Calculated properties

Crystal, Space group, measured, Method, Remark, Result
CdS2Sn, C2/m, -, DFT (PBEsol), -, softest optical mode frequency at q = 0 (negative if unstable) 68.03 1/cm
AlCoMnRu, F-43m, -, WC, -, calculated band gap 0.00 eV
Br4ClGa2I, P1, -, optB88-vdW, -, electron band mass 0.94 m_0
Ge3SiO8, Cmmm, -, DFT (PBEsol), -, "softest optical mode frequency at q = 0 (negative if unstable) 164.9 1/cm; lattice thermal conductivity (κxx + κyy + κzz)/3 at room temperature 34.64 W m⁻¹ K⁻¹; isotopically pure lattice thermal conductivity κ_pure at room temperature, averaged over x, y and z 36.24 W m⁻¹ K⁻¹"
Cu3LiO2, P2, -, MACE-MPA-0+D3(BJ) (machine-learned potential), without LO-TO splitting, highest-frequency Γ mode without LO–TO splitting 800 1/cm
Si2Y, C2/m, "Si2Y (phase not stated): band gap 0 eV (metallic, no gap)", DFT (LDA), -, calculated band gap 0.00 eV
InIrNb, P-62m, -, PET-OMat-S (machine-learned potential), -, GH 68.08 GPa; Hill Young's modulus EH 181.5 GPa; stiffness matrix element C11 286.0 GPa; stiffness matrix element C12 173.1 GPa; stiffness matrix element C13 106.6 GPa; stiffness matrix element C33 292.1 GPa
AlLaMgPb2, P3m1, -, PBEsol+SOC, -, calculated band gap 0.00 eV